Computed values

crystal, symmetry, case, functional, remark, result
intermetallic TaSn2, Fddd, "structure optimized with r2SCAN, axes chosen so that c > b > a", LAK + Boltzmann transport with a constant relaxation time, the same calculation in r2SCAN missed its lab check on Hall coefficients for a constant mean free path, "ordinary Hall effect (OHE) coefficient in a weak a-axis magnetic field at 295 K (negative for electrons) -5.69 ×10⁻¹⁰ m³/C; ordinary Hall effect (OHE) coefficient in a weak b-axis magnetic field at 295 K (negative for electrons) -4.47 ×10⁻¹⁰ m³/C; low-field ordinary Hall coeff. (295 K, B ∥ c, n-type negative) 1.57 ×10⁻¹⁰ m³/C; orientationally averaged weak-field ordinary Hall coefficient at 295 K -2.86 ×10⁻¹⁰ m³/C"
ZrO2 in non-crystalline form, -, "reaction Zr-O + H2 → Zr-H + H-O of one molecule with one Zr-O bond, attack at Zr 6-fold coordinated by O, leaving O 3-fold coordinated by Zr at 101° and 102° to the reacting bond, one 2.16 Å bond chosen for low product energy", r2SCAN on r2SCAN+rVV10 geometries, "barely checked against measurements; a learned potential made the glass; other bonds change too; probably about 0.2 eV too low, to judge by coupled cluster on molecules; the search is unsure in glasses with a metal; the attacked bond doesn't fully break; includes a lasting rearrangement of the glass", ETS (vs. free gas + empty glass) 1.30 eV
elementary step RuO3* → RuO2* + O* on O-covered Ru(0001) with 9.8 preadsorbed O atoms per nm², -, A = 1.02 nm², harmonic transition-state theory on rev-vdW-DF2, this method missed its lab check on clean surfaces' barriers; any barrier to entering the layer is left out, "log10(reaction probability per collision from the gas) at 300 °C, site blocking by the layer ignored 0.0"
4H-carborundum, -, "F_{i}–O_{i}, 4H polytype, charge 0, spin 1/2, about Cs symmetry, nucleus: Si with 1 O at 1.76 Å and 4 C at 1.83 to 2.22 Å, 2.22 Å from the atom with the most spin", PBEsol on HSE06 geometries, this charge is never the stable one; the isotropic part lacks core polarization, ²⁹Si isotropic hyperfine coupling constant 8.34 MHz; anisotropic ²⁹Si hyperfine constant b (A∥ = a + 2b) -1.66 MHz
polar dissociation of an isolated WOI molecule to WO⁺ and I⁻ by electron impact, -, -, ωB97M-V//ωB97X-D3(BJ), not checked against measurements, 0 K thermochemical threshold energy 8.08 eV
amorphous In-Ga-Zn-O (In:Ga:Zn = 2:2:1), -, "Ga atom (bonded to 5 O at 1.88 to 2.22 Å), quenched structure 3, no defects", LAK on r2SCAN geometries, such values missed their lab check; a learned potential made the glass, C_Q(⁷¹Ga) -27.6 MHz
reaction SiFClI2(g) + e⁻ → SiFClI⁺(g) + I(g) + 2e⁻, -, -, r2SCAN-D4//ωB97X-D3(BJ), not checked against measurements, 0 K thermochemical threshold energy 10.91 eV
interstitial Ca in amorphous Si4O5N2, -, "charge state q = +1, lowest-energy site per supercell, averaged over supercells", r²SCAN, a learned potential made the glass, net atomic charge of Ca from Bader analysis 1.66 e; net spin moment 1 μ_B
ZnF adsorbed on Rh(111), -, -, rev-vdW-DF2, this method missed its lab check, formation energy E_f with respect to solid zinc and gaseous HF and H2 -1.05 eV
"methylated amorphous SiO2 (a model of SiOCH), with 2.8 Si-CH3 and 1.4 OH per nm²", -, "reaction [C4H12NSi]* + Ru(dmbd)(CO)3 → [C4H12NSi]Ru(dmbd)(CO)2* + CO (Ru(dmbd)(CO)3 = tricarbonyl(2,3-dimethylbutadiene)ruthenium) at a full inhibitor layer of bis(dimethylamino)dimethylsilane (bound by SiMe2(NMe2)2 + H* → SiC4H12N* + C2H7N; 0.7 per nm²), 1.45 nm² cell", ωB97M-V//r2SCAN+rVV10, not checked against measurements; one patch of a glass that a learned potential made; the slab may have a lower form, "reaction energy before product desorption, relative to the separated reactants 0.33 eV; ΔE, separated reactants → separated products 0.56 eV"
yttrium nickel silicide (YNiSi), Pnma, "crystal structure from r2SCAN, cell edges b, a, c in order of increasing length", LAK, -, vF (Fermi-surface average) 4.00 ×10⁵ m/s
free pair of neutral potassium and strontium atoms, -, "lowest-lying state found, measured from the free-atom dissociation limit", scalar-relativistic ωB97M-V, not checked against measurements, pair potential V(r) at r = 3.25 Å 0.484 eV; pair potential V(r) at r = 3.5 Å 0.188 eV; pair potential V(r) at r = 3.75 Å 0.016 eV; pair potential V(r) at r = 4 Å -0.071 eV
NiPr2⁻ + ZnCl fragmentation channel in DEA to gaseous ZnCl(NiPr2), -, -, ωB97M-V//ωB97X-D3(BJ), not checked against measurements, 0 K thermochemical threshold energy 2.29 eV
Ti impurity diffusion in bulk bcc-W, -, -, GGA-PBEsol, the same calculation in r2SCAN missed its lab check, Ti–V pair migration energy (W sites) 1.85 eV
"wz-GaN with Sc on 33.3% of all cation sites, ordered into alternate cation layers along c", -, fully relaxed Ga32Sc16N48 supercell, GGA-PBEsol, -, unit-cell parameter a 3.294 angstrom; unit-cell edge c 5.231 angstrom
Al2O3 bulk, R-3c, "etch reaction 1/2 Al2O3(s) + 3 H(Me2amd)(g) → Al(Me2amd)3(g) + 1.5 H2O(g) (Me2amd = N,N'-dimethylacetamidinate)", rev-vdW-DF2//r2SCAN+rVV10, only r2SCAN+rVV10 has a lab check's verdict, net reaction energy per atom removed 1.59 eV
regular Si-N bond near the interface of Si3N4 on the polar faces of GaN, -, "1.1 Å into the amorphous Si3N4 from interface 2, the N face, (000-1), of GaN against Si3N4, total charge 0, reaction: Si-N + HF → Si-F + H-N", HSE, one path at one site in one model; the bonds that change differ from those named; may include a change elsewhere in the stack; not checked against measurements, barrier for the forward reaction 2.87 eV; activation energy of the reverse reaction 3.24 eV; energy change of the reaction (products minus reactants) -0.38 eV
low-density a-InGaZnO4 (ρ = 5.53 g/cm³), -, "O atom (of a hydroxyl; neighbours In at 2.10 Å (which has 5 O), In at 2.10 Å (6 O); H at 0.990 Å; 0.99 Å from the defect) at interstitial H (charge +1; as a hydroxyl; nearest metals Ga at 2.5 Å, In at 2.7 Å, In at 2.7 Å, In at 2.8 Å and Zn at 3.1 Å)", r2SCAN ΔSCF, "a learned potential made the glass; without the cell's charged background, about 0.2 eV higher per unit of positive charge", O 1s binding energy relative to the average for oxygen in the defect-free film 0.87 eV
a-Ga-Zn-O (cation ratio Ga:Zn = 1:1), -, "H atom (neighbours Zn at 1.68 Å (which has 5 O); nearest O at 2.38 and 2.49 Å) with the most spin in its sphere at interstitial H (charge 0; as H on metal; nearest metals Zn at 1.7 Å, Zn at 2.4 Å, Ga at 2.6 Å, Zn at 2.9 Å and Ga at 3.0 Å)", LAK on r2SCAN geometries, a learned potential made the glass; this form is never the stable one in HSE06, isotropic part of the ¹H hyperfine tensor 904 MHz; principal hyperfine parameter Aii of ¹H (smallest in magnitude) 902 MHz; principal hyperfine parameter Aii of ¹H (second largest in magnitude) 904 MHz; largest-magnitude eigenvalue of the ¹H hyperfine matrix 906 MHz
"butanal adsorbed on diamond(100)-(2×1), with one H on each dimer atom", -, "intact molecule, surface coverage 0.99 nm^-2", HSE06-D3//r2SCAN+rVV10, not checked against measurements, E_ads (negative for stable adsorption) -0.40 eV
gaseous TiCp2(NMe2)2, -, -, PBE0-D3(BJ), -, permanent dipole moment 0.45 D; HOMO level -5.09 eV; calculated frontier orbital energy gap 3.99 eV; ZPE 878.7 kJ/mol; standard molar entropy at 298 K 557 J/(mol K); harmonic frequency of the strongest IR band 2945 cm^-1
am-Ga2O3, -, "O atom (bonded to 3 Ga; 3.60 Å from the defect) at an O vacancy (charge 0; the missing O was bonded to 3 Ga; nearest metals Ga at 1.3 Å, Ga at 1.8 Å, Ga at 1.9 Å, Ga at 3.2 Å and Ga at 3.4 Å)", LAK on r2SCAN geometries, such values missed their lab check; a learned potential made the glass; includes a lasting rearrangement of the glass, C_Q(¹⁷O) 5.50 MHz
gas-phase dissociative ionization e⁻ + AgCl(PMe3) → Ag(PMe3) + Cl⁺ + 2 e⁻, -, -, B2GP-PLYP-D3(BJ)//ωB97X-D3(BJ), not checked against measurements, 0 K thermochemical threshold energy 17.42 eV
antipolar Pbca phase of HfO2, -, "film constrained in plane to the (001) net of the polar phase, biaxially strained by -1%, in its own energetically favored orientation", r2SCAN+rVV10, not checked against measurements, "min(apc, bpc, cpc) 4.968 angstrom; intermediate pseudocubic lattice parameter 5.070 angstrom; largest of the three pseudocubic cell lengths 5.179 angstrom"
vanadium monocarbide (VC), Fm-3m, "H_{i} center, H at its preferred site, with 1 C in its coordination shell", r²SCAN, "run without spin, though r2SCAN would give the crystal moments; rough, from a coarse k-mesh", relaxation volume 3.4 Å³
diamond cubic elemental silicon, -, "W_{i} center, Δμi = 0 for all elements, relative to the elemental phases", rev-vdW-DF2 with HSE06 band edges, a lower state may be missing; not checked against measurements, ΔHf (EF = E_VBM + Eg/2) 3.29 eV; stable charge state q at midgap EF 0.00 e
gas-phase reaction Ag(NEtMe) → AgH + MeN=CHMe, -, -, CCSD(T)//PBE0-D3(BJ), not checked against measurements, ΔH‡_298K for a single step 150.1 kJ/mol
a-Ga-Zn-O (cation ratio Ga:Zn = 5:1), -, "Ga atom (neighbours O at 1.84, 1.84 and 1.85 Å; H at 1.57 Å; nearest metal Ga at 3.08 Å; 1.57 Å from the defect) at interstitial H (charge -1; as H on metal; nearest metals Ga at 1.6 Å, Ga at 2.1 Å, Ga at 3.0 Å, Ga at 3.1 Å and Zn at 3.3 Å)", r²SCAN, such values missed their lab check; a learned potential made the glass; usually not the lowest form at this charge; includes a lasting rearrangement of the glass, C_Q(⁷¹Ga) -13.4 MHz; electric-field-gradient (EFG) asymmetry η 0.79
wurtzite-type AlN with calcium substituted on 16.7% and zirconium on 16.7% of the cation sites, -, "cell relaxed to zero stress, single Al32Ca8Zr8N48 SQS, lowest-energy polarization inversion path found with no imposed uniformity, 48 f.u.", HSE06 on r2SCAN+rVV10 geometries, -, calculated bandgap (at the transition state) 3.1 eV
hafnium orthosilicate (HfSiO4), I41/amd, "Mo_{i} center, Δμi = 0 for all elements, relative to the elemental phases", HSE, a lower state may be missing; an unsure finite-size correction; a hybrid suits this metal reservoir poorly; not checked against measurements, defect formation energy at the valence band maximum (q = +6) -9.07 eV
gas-phase dissociation AlF3(py) → AlF2(py) + F, -, py: pyridine, r2SCAN-D4//ωB97X-D3(BJ), not checked against measurements, bond cleavage energy at 0 K 6.97 eV
amorphous Si3N4 with 4.3 NH2 and 4.3 NH per nm², -, "reaction [C2H3O2]* + HfCl4 → Cl* + [C2H3O2]HfCl3 at a full inhibitor layer of acetic acid (bound by AcOH + NH2* → C2H3O2* + NH3; 4.3 per nm²), less one molecule per cell,, 1.16 nm² cell, gas at 10 Pa", transition-state theory on rev-vdW-DF2//r2SCAN+rVV10, not checked against measurements; its edge-sharing tetrahedra may be unusually reactive; one patch of a glass that a learned potential made; the slab has a lower form; with estimated vibrations, "log10 of the site-normalised net rate (s⁻¹) at 150 °C, parallel reactions not considered -13.7; log10 of the site-normalised net rate (s⁻¹) at 250 °C, parallel reactions not considered -8.6; log10 of the site-normalised net rate (s⁻¹) at 350 °C, parallel reactions not considered -5.2"